Calculated properties

SnCdTe2 (P3m1), +1.5% biaxial strain in the (0001) plane; rVV10; strain-induced change in total energy 2.504 meV/atom; average of the two in-plane principal stresses (tension taken as positive) 0.691 GPa